First-principles data

formula & system & theory & remark & quadrupole coupling C_Q of ¹⁷O [MHz] & field-gradient asymmetry η \\
\hline
amorphous InGaZnO4 of low density (5.53 g/cm³) & O atom (bonded to 2 In and 1 Ga; 3.89 Å from the defect) at interstitial H (charge -1; as H on metal; nearest metals Zn at 1.6 Å, Zn at 2.0 Å, Zn at 2.6 Å, Ga at 3.1 Å and Ga at 3.2 Å) & DFT (r2SCAN) & such values missed their lab check; a learned potential made the glass; usually not the lowest form at this charge & 5.35 & 0.42 \\